First-principles data

## RbLiZnS2 (space group C2/c), +4.5% biaxial strain in the (100) plane
r2SCAN+D4 results
mean clamped-ion dielectric constant: 4.001
zero-frequency electronic refractive index (directional average): 2.000

## Ba$_{2}$Bi$_{2}$O$_{2}$Te$_{3}$ (space group C2/m, #12)
DFT (PBEsol) results
remark: doubtful
mean clamped-ion dielectric constant: 12.24
zero-frequency electronic refractive index (directional average): 3.498

## Ti$_{2}$PtNiGe$_{2}$ (space group R3m, #160)
DFT (PBEsol) results
remark: doubtful
mean clamped-ion dielectric constant: 20.89
zero-frequency electronic refractive index (directional average): 4.571

## K$_{4}$H$_{4}$TeS$_{3}$ (space group P1, #1)
DFT (PBEsol) results
remark: doubtful
mean clamped-ion dielectric constant: 4.088
zero-frequency electronic refractive index (directional average): 2.022

## Na$_{2}$Be$_{2}$SbAs (space group P-3m1, #164), 2 + 2 superlattice
r2SCAN meta-GGA results
mean clamped-ion dielectric constant: 7.896
zero-frequency electronic refractive index (directional average): 2.810

## BaSr$_{3}$SbBr$_{5}$ (space group Imm2, #44)
DFT (PBEsol) results
mean clamped-ion dielectric constant: 4.424
zero-frequency electronic refractive index (directional average): 2.103

## BAl$_{3}$P$_{3}$As (space group Pmm2, #25)
DFT (PBEsol) results
remark: doubtful
mean clamped-ion dielectric constant: 9.741
isotropic average of the lattice thermal conductivity tensor at 300 K: 23.24 W m⁻¹ K⁻¹
lattice thermal conductivity (κ$_{xx}$ + κ$_{yy}$ + κ$_{zz}$)/3 at 300 K with one isotope per element: 23.33 W m⁻¹ K⁻¹
zero-frequency electronic refractive index (directional average): 3.121

## ScGaN$_{2}$ (space group P2/m, #10)
DFT (PBEsol) results
remark: doubtful
mean clamped-ion dielectric constant: 9.379
zero-frequency electronic refractive index (directional average): 3.062